Calculated properties

| formula | space group | case | functional | remark | work function [eV] |
|---|---|---|---|---|---|
| (100)-oriented V₃Cu surface | Cmmm | 9.2 Å thick | r²SCAN+D3(BJ) | - | 3.83 |
| (010)-oriented RhBi₂ surface | P2₁/c | 10.2 Å thick | DFT (PBEsol) | - | 4.32 |
| (100)-oriented Ba₃In₂Ge₂ surface | Immm | 6.7 Å thick | DFT (r2SCAN) | - | 2.72 |
| (110)-oriented CoPt₂Ni surface | P4/mmm | 3.8 Å thick | DFT (PBEsol) | - | 5.43 |
| (001)-oriented SrCaInN surface | Cmcm | 14.8 Å thick | hybrid DFT (HSE06) | - | 3.18 |
| Rb3Bi | - | (110) film, about 10 Å thick, with K for the outermost Rb | vdW-DF3-opt1 | doubtful | 2.95 |
| (110)-oriented Ni₅As surface | C2/m | 12.2 Å thick | DFT (LDA) | - | 5.26 |
| (100)-oriented KRh₂P₂ surface | I4/mmm | 5.8 Å thick | WC | - | 3.95 |
| (11-20)-oriented Ti₂Ni₃Cu surface | P-3m1 | 8.3 Å thick | DFT (LDA) | - | 4.38 |
| (100)-oriented IrAl₃ surface | P4₂/mnm | 6.5 Å thick | v2-sregTM | - | 4.45 |
| (100)-oriented Cu₈P surface | I4/mmm | 7.6 Å thick | SCAN+rVV10 | - | 4.55 |
| Mo2O3 | - | (10-11) film, about 10 Å thick, with S for the outermost O | DFT (PBEsol) | - | 5.51 |